When sulfur on the oxygen site adjacent to zirconium on the hafnium site in monoclinic hafnium oxide [P2_1/c] is calculated with HSE06 (remark: S_O–Zr_Hf(+6) has rearranged away from the named sites; S_O–Zr_Hf(+6) may not be converged; the host may rearrange around S_O(+6); S_O(+6) may not be converged), the binding energy ((S_O–Zr_Hf)[6+] from S_O[6+] + Zr_Hf[0], positive means attraction) is -0.20 eV.